Task: estimate the PBE result for HfSiC2 (P3m1) (remark: doubtful).
Answer: direction-averaged hole mass m_h (harmonic mean) 1.331 m_e

Task: estimate the TPSS result for Hf2ZrSiO8 (#38) (remark: doubtful).
Answer: direction-averaged hole mass m_h (harmonic mean) 4.393 m_e

Q: What does PBEsol give for ordered Mg0.25Zn0.75O (#156) ((11-20) in-plane biaxial strain of -1.2%)?
A: The direction-averaged hole mass m_h (harmonic mean) is 0.727 m_e, the strain energy is 2.015 meV per atom and the average in-plane stress (tensile positive) is -2.068 GPa.

Task: estimate the PBE result for BaSrMn2O6 (barium strontium manganese oxide) (#187) (FM ordering) (remark: doubtful: the gap is so narrow that the bands may be inverted).
Answer: direction-averaged hole mass m_h (harmonic mean) 2.912 m_e

Q: What does LAK give for SrGeCO (#156)?
A: The direction-averaged hole mass m_h (harmonic mean) is 1.924 m_e.

Task: estimate the PBEsol result for SnSi5Ge6 (#5) ((010) in-plane biaxial strain of -1%).
Answer: direction-averaged hole mass m_h (harmonic mean) 0.134 m_e, strain energy 1.939 meV per atom and average in-plane stress (tensile positive) -1.413 GPa

Task: estimate the PBE result for ZrSi2O6 (#5).
Answer: direction-averaged hole mass m_h (harmonic mean) 3.630 m_e

Q: What does PBEsol give for Ba3SrTe4 (Pm-3m)?
A: The direction-averaged hole mass m_h (harmonic mean) is 0.353 m_e.

Task: estimate the r2SCAN+D3(BJ) result for a sheet of In2SeS (remark: doubtful).
Answer: direction-averaged hole mass m_h (harmonic mean) 8.389 m_e

Task: estimate the r2SCAN+D3(BJ) result for InGa5Al2Te8 (indium gallium aluminum telluride) (#156).
Answer: direction-averaged hole mass m_h (harmonic mean) 0.249 m_e

Q: What does PBE give for YScAlN3 (yttrium scandium aluminum nitride) (#44)?
A: The direction-averaged hole mass m_h (harmonic mean) is 0.383 m_e.

Q: What does r²SCAN give for Li8Te3O (#221)?
A: The direction-averaged hole mass m_h (harmonic mean) is 0.648 m_e.

Q: What does optB86b-vdW give for BaSrZr2O6 (barium strontium zirconium oxide) (#38) (+4.5% [010]/[001] shear strain) (remark: doubtful)?
A: The direction-averaged hole mass m_h (harmonic mean) is 1.701 m_e.

Q: What does PBEsol give for Al5B2P7 (Imm2) (+3% biaxial strain in the (001) plane)?
A: The direction-averaged hole mass m_h (harmonic mean) is 0.311 m_e, the strain energy is 15.32 meV per atom and the average in-plane stress (tensile positive) is 4.509 GPa.

Q: What does WC give for CaAl2S4 (calcium aluminum sulfide) (#227)?
A: The direction-averaged hole mass m_h (harmonic mean) is 1.777 m_e.

Q: What does PBE give for SnGeHfSiO8 (#44)?
A: The direction-averaged hole mass m_h (harmonic mean) is 1.597 m_e.

Task: estimate the PBEsol result for ScCu2InO4 (scandium copper indium oxide) (#12) (+1.5% [001] uniaxial strain) (remark: doubtful).
Answer: direction-averaged hole mass m_h (harmonic mean) 3.751 m_e

Q: What does vdW-DF2 give for HfGe2SiO8 (#6) (constrained to the HfTi2SiO8 lattice)?
A: The direction-averaged hole mass m_h (harmonic mean) is 1.752 m_e.

Q: What does PBE give for ZnIn2SiO6 (#148) ((0001) in-plane biaxial strain of +2%) (remark: doubtful)?
A: The direction-averaged hole mass m_h (harmonic mean) is 2.117 m_e.

Q: What does revPBE give for Ga5AlP6 (gallium aluminum phosphide) (#156) (+6.75% [0001]/[1-100] shear strain)?
A: The direction-averaged hole mass m_h (harmonic mean) is 0.245 m_e.

Q: What does MS2 give for antifluorite K2SnCl6 (remark: doubtful)?
A: The direction-averaged hole mass m_h (harmonic mean) is 1.439 m_e.

Task: estimate the PBE result for Cu2GaAlSe4 (copper gallium aluminum selenide) (#82).
Answer: direction-averaged hole mass m_h (harmonic mean) 0.215 m_e

Task: estimate the PBE result for BeS (beryllium sulfide) (#136).
Answer: direction-averaged hole mass m_h (harmonic mean) 0.620 m_e

Task: estimate the PBEsol result for TiSiO4 (#5).
Answer: direction-averaged hole mass m_h (harmonic mean) 1.565 m_e